BLYP predicts that LaFeS3 (space group R3m) (at a pressure of 4.5 GPa) has a calculated band gap of 0.00 eV. LDA predicts that Sc2TaNbO8 (space group P2) has a calculated band gap of 3.69 eV.